DFT results

HSE06 fit to orders gives CoCN$_{2}$ [P6$_{3}$/mmc] (transition: Néel) a Néel temperature in the mean-field approximation from a fit to HSE06 energies of magnetic configurations of 385 K, a Weiss temperature θ from exchange constants fitted to HSE06 spin-configuration energies of -299 K, a spin-wave bandwidth (HSE06, total-energy mapping) of 75 meV and a spin-wave velocity (HSE06, total-energy mapping) of 41.8 km/s.
HSE06 fit to orders gives crednerite CuMnO$_{2}$ (transition: Néel) a Néel temperature in the mean-field approximation from a fit to HSE06 energies of magnetic configurations of 160 K, a Weiss temperature θ from exchange constants fitted to HSE06 spin-configuration energies of -179 K, a spin-wave bandwidth (HSE06, total-energy mapping) of 21 meV and a spin-wave velocity (HSE06, total-energy mapping) of 8.7 km/s.
HSE06 fit to orders gives InVCl$_{3}$ [P6$_{3}$cm] (transition: Néel) a Néel temperature in the mean-field approximation from a fit to HSE06 energies of magnetic configurations of 592 K, a Weiss temperature θ from exchange constants fitted to HSE06 spin-configuration energies of -628 K and a spin-wave bandwidth (HSE06, total-energy mapping) of 99 meV.